First-principles data

formula & space group & case & theory & surface energy [J m⁻²] \\
\hline
Ba$_{5}$Ir$_{2}$O$_{10}$ & No. 20 & (110) slab, terminated by half a plane of Ba$_{4}$O$_{2}$, with O beneath & DFT-r2SCAN & 0.78 \\